First-principles data

## SiGe [P1], neutral Si vacancy (site 3 of 4), 32-atom cell, Ge-rich
MACE-MPA-0 (machine-learned potential) results
formation energy: 1.77 eV

## ordered Cd₀.₅Zn₀.₅Sb₂ (110) [F222], 6.9 Å slab
LDA results
remark: doubtful: it includes the strain energy of another functional's geometry
surface energy: 0.61 J/m2

## ordered Hf₀.₅Ti₀.₅O₂ (110) [I4₁/amd], 9.5 Å slab
LDA results
calculated band gap: 3.10 eV
measured: Hf0.5Ti0.5O2 (orthorhombic, Pbcn): optical gap 3.42 eV (film, as deposited, indirect allowed transition, XPS Hf:Ti 0.48:0.52, optical absorption)

## GeSe, nanosheet
HSE06 results
ionization potential: 4.92 eV